| crystal | case | method | remark | result |
|---|---|---|---|---|
| non-crystalline InGaZnO4 | In atom (neighbours O at 2.02, 2.08, 2.10, 2.10 and 2.36 Å; nearest metal Ga at 3.20 Å; 3.57 Å from the defect) at interstitial H (charge 0; as H on metal; nearest metals Zn at 1.7 Å, Zn at 1.7 Å, Ga at 3.1 Å, Ga at 3.2 Å and Zn at 3.4 Å) | DFT (r2SCAN) | a learned potential made the glass; the structure isn't a minimum in HSE06; this method's Ga and In couplings were 30 to 70% too small in two measured radicals; the isotropic part lacks core polarization; this form is never the stable one in HSE06 | isotropic part of the ¹¹⁵In hyperfine tensor -24.3 MHz; ¹¹⁵In hyperfine interaction along the principal axis of weakest coupling -23.7 MHz; A_mid(¹¹⁵In) (hyperfine principal value of intermediate magnitude) -24.2 MHz; principal hyperfine parameter Aii of ¹¹⁵In (largest in magnitude) -24.9 MHz |
| clean Mo(110) compared with amorphous SiO2 with an OH density of 4.1 nm⁻² | initial uptake of Mo(CO)6 after the inhibitor hexafluoroacetylacetone (enol) (100 Pa; a layer with a one-molecule gap in each cell wherever it stays), precursor at 10 Pa | transition-state theory on rev-vdW-DF2//r²SCAN+rVV10 (no better than guessing on published processes) | this method missed its lab check on sticking probabilities; first steps on ideal surfaces, not a film's selectivity; one patch of a glass that a learned potential made; the slab has a lower form; this approach missed its lab check on selectivity; uptake on Mo(110) is rough | decadic logarithm of the uptake rate ratio r(Mo(110))/r(SiO2) at 150 °C 8.7; decadic logarithm of the uptake rate ratio r(Mo(110))/r(SiO2) at 250 °C 6.7; decadic logarithm of the uptake rate ratio r(Mo(110))/r(SiO2) at 350 °C 5.5 |